{"compound": "Sn-In-Zn-Ga-O glass (cation ratio Sn:In:Zn:Ga = 43:28:17:12)", "method": "DFT-r2SCAN", "remark": "a learned potential made the glass", "total dielectric constant (electronic + ionic)": 15.542}